Simulation summary

- intermetallic MgSc6Cu5 (Cmmm), V_Cu^× defect (site 3 of 3), 36-atom cell: DFT-r2SCAN average outward relaxation of the first-neighbor shell around the defect -0.037 Å, maximum change in position of a host atom 0.130 Å